PBEsol on r2SCAN+rVV10 geometries gives an unsupported 6-cation-layer Hf0.5Zr0.5O2 (-111) slab cleaved from the monoclinic P21/c phase (alternate hafnium and zirconium planes, bare faces, 2 indium in place of hafnium and 1 oxygen vacancy per 44 Å² cell, dopants in the second cation layer) (remark: the same calculation in r2SCAN+rVV10 missed its lab check; includes a move of the O vacancy to the surface) a segregation energy from the film's middle (negative if favorable) of -0.264 eV per In.